Calculated properties

PdLi8 [I4/mmm, no. 139]; DFT (LDA) (remark: doubtful: it includes the strain energy of another functional's geometry); enthalpy of formation: -0.11 eV per atom
Ba2SnSb2 [Immm, no. 71]; OFR2 (remark: doubtful: it includes the strain energy of another functional's geometry); enthalpy of formation: -0.89 eV per atom
YLuLa2O6 [P-3m1, no. 164]; DFT (LDA) (remark: doubtful: it includes the strain energy of another functional's geometry); enthalpy of formation: -3.49 eV per atom
Sr2AlNbO6 [C2/m, no. 12]; DFT-PBEsol; enthalpy of formation: -3.10 eV per atom
RuAg2Cu3 [P3m1]; DFT-PBEsol; enthalpy of formation: 0.24 eV per atom
CaAu4Ag2 [I4/mmm, no. 139]; PET-OMAD-S (machine-learned potential); enthalpy of formation: -0.32 eV per atom
NaLiLuSbS4 [P2/m, no. 10]; DFT (LDA) (remark: doubtful: it includes the strain energy of another functional's geometry); enthalpy of formation: -1.35 eV per atom
TiNbSe2Te2 [P3m1, no. 156]; PET-MAD-S 1.6 (machine-learned potential) (remark: doubtful: it includes the strain energy of another functional's geometry); enthalpy of formation: -0.90 eV per atom
La3TeO3 [R-3, no. 148]; rMS-RPBEl (remark: doubtful: it includes the strain energy of another functional's geometry); enthalpy of formation: -2.82 eV per atom
YScCO [R-3m]; DFT-r2SCAN; enthalpy of formation: -2.06 eV per atom
Hf2Pt3Mn3 [Pmmm]; DFT-r2SCAN; enthalpy of formation: -0.74 eV per atom
ZrWV2C4 [C2/m]; RPA@r2SCAN; enthalpy of formation: -0.43 eV per atom
Cr5Cu [P4/mmm, no. 123]; RPA@r2SCAN; enthalpy of formation: 0.18 eV per atom
B4N3P [Amm2, no. 38]; PET-OMat-S (machine-learned potential); enthalpy of formation: -0.59 eV per atom
Cd5Sn3 [P4/mmm, no. 123]; MS2 (remark: doubtful: it includes the strain energy of another functional's geometry); enthalpy of formation: 0.04 eV per atom
HgTl2PbBr4 [C2/m, no. 12]; DFT-PBEsol; enthalpy of formation: -0.81 eV per atom
Ge3Si2C3 [Fmm2, no. 42]; DFT-PBEsol; enthalpy of formation: 0.32 eV per atom
BaPtGe3 [I4mm, no. 107]; DFT-r2SCAN; enthalpy of formation: -0.68 eV per atom
Ca2PdZn2 [Immm, no. 71]; PET-OMat-S (machine-learned potential); enthalpy of formation: -0.49 eV per atom
Zr2Ta2NbCo [C2/m]; RPA@r2SCAN; enthalpy of formation: -0.08 eV per atom
LaY4AlO9 [Cm]; SevenNet-0 (machine-learned potential); enthalpy of formation: -3.41 eV per atom
La4PTe2S [P2/m, no. 10]; BEEF-vdW (remark: doubtful: it includes the strain energy of another functional's geometry); enthalpy of formation: -1.79 eV per atom
Rh5GaAs [P4/mmm, no. 123]; rVV10; enthalpy of formation: -0.21 eV per atom
Ga3B3As4Bi2 [P3m1, no. 156]; DFT-PBEsol; enthalpy of formation: 0.19 eV per atom